Calculated properties

single Zr adatom on the W(211) surface | PBEsol | shortest interatomic distance to W at the top of the lowest hopping barrier: 2.63 Å | adatom height at the transition state of the easiest hop, relative to the clean surface's outermost atom: 1.36 Å | Bader charge at the saddle point of the lowest-barrier hop: 0.85 e | absolute Hirshfeld spin moment of the adatom at the saddle point of the easiest hop: 0.00 μB
α-quartz SiO2(10-10) with 7.6 vicinal silanols per nm², etch step (*O)3SiF + HF(g) → (*O)2SiF2 + *OH (HF breaking the Si-O back bond), simulation cell of 1.31 nm² | r²SCAN+rVV10 (remark: not checked against measurements) | E_ads of the reactant (negative if bound): -0.75 eV | product energy relative to the separated reactants: -0.46 eV
TaCl5* → TaCl4* + Cl* on I-precovered, Al-terminated Al3Ta(110) (4.3 I/nm²), in-plane cell area 1.4 nm² | harmonic transition-state theory on r²SCAN+rVV10//rev-vdW-DF2 (remark: the same calculation in rev-vdW-DF2 missed its lab check on clean surfaces' barriers; any barrier to entering the layer is left out) | log10 of the probability of reaction per impinging gas molecule at 300 °C, provided the layer does not block it: -3.1
indium zinc oxide (amorphous, 1 In per 2 Zn), O atom (bonded to 2 In and 2 Zn; 3.11 Å from the defect) at an O vacancy (charge +2; the missing O was bonded to 2 In and 1 Zn; nearest metals In at 2.1 Å, Zn at 2.2 Å, In at 2.3 Å, Zn at 2.6 Å and Zn at 3.2 Å) | r²SCAN (remark: not checked against measurements; a learned potential made the glass; without the cell's charged background, about 0.2 eV higher per unit of positive charge; with the core hole its sign may differ) | initial-state oxygen 1s core-electron binding energy minus its mean value in the film without defects: 0.24 eV | defect-induced initial-state shift in the O 1s binding energy of the same atom: 0.12 eV
zirconium atom replacing ruthenium at the Σ3 [1-10](111) symmetric tilt grain boundary in RuAl of CsCl type, solute on the Ru site 1.2 Å away from the interface plane, boundary area of 0.62 nm² per solute atom | r²SCAN (remark: not checked against measurements) | energy of the segregated solute minus that of the solute on a substitutional site in bulk RuAl: -0.07 eV
reaction MoCl5* + SiI3* → MoCl4* + SiClI3* on Si-terminated hexagonal MoSi2(10-11) | harmonic transition-state theory on rev-vdW-DF2 (remark: this method missed its lab check on barriers; the surface itself rearranges; an adsorbate has partly split; the path may rise further; a much lower path may exist; only an estimate, as no saddle converged) | log10 of the site-normalized forward rate constant in s⁻¹ at unit coverages, 200 °C: -5.7 | log10 of the site-normalized forward rate constant in s⁻¹ at unit coverages, 300 °C: -2.5 | log10 of the site-normalized forward rate constant in s⁻¹ at unit coverages, 400 °C: -0.2
cubic cadmium telluride (CdTe) [F-43m], S on Te's site at the Te core of the 30° Shockley partial, Burgers vector 1/6⟨112⟩, line direction ⟨110⟩, glide plane (111), lowest-energy core found, one defect per 18.5 Å of line | r²SCAN (remark: this method missed its lab check in Si) | binding energy to the dislocation (positive = attractive) at a Fermi level 0.51 eV above the VBM: 0.21 eV | binding energy to the dislocation (positive = attractive) at a Fermi level 1.12 eV above the VBM: 0.13 eV
thermal ALD of Cu on Cu(111) using sequential pulses of Cu(acac)2, NH3 and H2, doses: 10 Pa for 2 s then 100 Pa for 10 s then 100 Pa for 10 s, with 5 s purges, acac: acetylacetonate | a mean-field microkinetic model on rev-vdW-DF2 (worse than guessing on published processes) (remark: this model missed its lab check; the precursor already loosens a ligand as it lands; the model has no sink for the precursor's carbon, so any that stays limits growth; the precursor may go on decomposing, so the real window may end far lower; the film may be impure; the window has gaps) | ALD window lower temperature limit, 50–400 °C scan: 50 °C